Calculated properties

According to hybrid DFT (HSE06), CoPtCu10 [C2/m] (at 3 GPa) has a magnetic moment of 0.16 μB/atom.
At the DFT-PBEsol level, Mn<sub>2</sub>AlSi<sub>2</sub> [P-3m1] (remark: not the ground state) shows a magnetic moment of 0.73 μB/atom.